DFT results

When Ag3Tl3Te5Se in Cm is calculated with r2SCAN+SOC (remark: doubtful: it includes the strain energy of another functional's geometry), the energy relative to the composition-weighted average of AgTlSe₂ and AgTlTe₂ in their R3̄m forms is 2.862 meV/atom.